ωB97M-V/SMD//B3LYP-D4 with 12 explicit outer waters gives the reaction of [Hg(C2H8N2)(H2O)4]²⁺ with C2H8N2 in water to give [Hg(C2H8N2)2]²⁺ and 4 H2O (ligand, in any protonation state: ethylenediamine) (remark: this method missed its lab check; the method's mean absolute error on like measurements is 2.5 log units; a structure keeps a stray imaginary mode) a log K for binding at 25 °C of 11.7 and a ΔG° of reaction at 25 °C of -66.8 kJ mol⁻¹.
LC-ωPBE-D3(BJ)/SMD//B3LYP-D4 with no outer waters gives the reaction [Cr(C2O4)(H2O)4]⁺ + C2O4²⁻ ⇌ [Cr(C2O4)2(H2O)2]⁻ + 2 H2O in aqueous solution (ligand, in any protonation state: oxalate) (remark: the same calculation in ωB97M-V/SMD missed its lab check; the method's mean absolute error on like measurements is 10.4 log units; a structure keeps a stray imaginary mode) a log K for binding at 25 °C of 20.9.
r2SCAN-D4/SMD//B3LYP-D4 with 12 explicit outer waters gives the reaction [La(C6H4O2)(H2O)6]⁺ + C6H4O2²⁻ = [La(C6H4O2)2(H2O)5]⁻ + H2O in water (ligand, in any protonation state: catecholate) (remark: the same calculation in ωB97M-V/SMD missed its lab check; the method's mean absolute error on like measurements is 2.9 log units) a log K for binding at 25 °C of 6.4.
LC-ωPBE-D3(BJ)/SMD//B3LYP-D4 with no outer waters gives the aqueous equilibrium [Cu(NH2OH)2(H2O)4]²⁺ + NH2OH ⇌ [Cu(NH2OH)3(H2O)3]²⁺ + H2O (ligand, in any protonation state: hydroxylamine) (remark: the same calculation in ωB97M-V/SMD missed its lab check; the method's mean absolute error on like measurements is 10.4 log units) a log K for binding at 25 °C of 3.8.